DFT results

crystal & symmetry & case & experiment & functional & remark & result \\
\hline
Zr3BaO6 & P4/mmm & on the lattice of BaTi3O6 & - & DFT (PBEsol) & doubtful: the cells may be in different spin or electronic states, so their differences needn't come from the stated change & density of states within about 0.2 eV of the Fermi level 0.471 states/eV per atom \\
Ag2Sc & I4/mmm & +0.5% uniaxial strain along [110] & - & PET-OMat-S (machine-learned potential) & - & volume 19.0 Å³ per atom \\
ZrHfS4 & P-4m2 & - & - & PET-OMAD-S (machine-learned potential) & - & lowest optical phonon at the zone centre (negative if imaginary) -62.29 cm⁻¹ \\
HfSeS & P-3m1 & -4.5% biaxial strain in the (0001) plane & - & PET-OMat-S+D3(BJ) (machine-learned potential) & - & volume 21.3 Å³ per atom \\
IrCu & Cmmm & - & - & DFT (PBEsol) & - & volume 13.2 Å³ per atom \\
B2NAs & P-6m2 & - & - & rVV10 & - & formation energy 0.69 eV per atom \\
Ni3Pt2Co3 & P-4m2 & +2% biaxial strain in the (001) plane & - & DFT (PBEsol) & - & lattice constant a 3.684 Å; lattice constant c 7.004 Å; density 12.98 g/cm³; mean distance to the nearest neighbour 2.535 Å; shortest distance from Co to its first shell of neighbours 2.529 Å; longest distance from Co to its first shell of neighbours 2.605 Å \\
AsSbSTe2 & - & sheet, +3.2% biaxial strain in its plane & - & r2SCAN+D3(BJ) & - & calculated smallest direct gap 1.035 eV \\
InNaI4 & P3m1 & - & - & PBE+D3(BJ) & - & density of states within about 0.2 eV of the Fermi level 0.555 states/eV per atom; shear modulus (Hill average) 2.80 GPa; Young's modulus (Hill average) 8.05 GPa; elastic constant C11 24.79 GPa; elastic constant C12 20.72 GPa; elastic constant C13 18.27 GPa \\
Co2SiGe & P4/mmm & +1% uniaxial strain along [110] & - & vdW-DF2 & - & magnetic moment 0.33 μB per atom \\
HfTiSr2O6 & Amm2 & +2% biaxial strain in the (001) plane, other dimensions held & - & PET-OMAD-S+D3(BJ) (machine-learned potential) & - & energy relative to the unstrained cell 11.86 meV/atom; mean in-plane stress, positive in tension 7.145 GPa \\
NbV4C5 & I4/mmm & on the lattice of Ta4NbC5 & - & DFT (PBE) & - & mean distance to the nearest neighbour 2.135 Å; mean distance from the V site to its 6 nearest neighbours 2.230 Å \\
HfSnO4 & Cmmm & +3% biaxial strain in the (001) plane, other dimensions held & - & DFT (PBEsol) & - & energy relative to the unstrained cell 26.01 meV/atom; mean in-plane stress, positive in tension 10.30 GPa \\
L11 PtCo & - & - & PtCo (CuAuI type, P4/mmm): ordered moment 1.6 μB (for Co, atomically ordered) & DFT (PBE) & - & density of states within about 0.2 eV of the Fermi level 1.010 states/eV per atom; mean Fermi velocity 4.060 10⁵ m/s; spin polarisation near the Fermi level -63.40 %; largest spin moment on one atom 1.878 μB \\
Ga3SbN4 & Cm & - & - & WC & doubtful: the gap is so narrow that the bands may be inverted & hole mass (harmonic mean over directions) 0.867 m_e \\
Sr2AlNbO6 & P4/mmm & -0.75% uniaxial strain along [100] & - & DFT (r2SCAN) & doubtful & hole mass (harmonic mean over directions) 1.359 m_e \\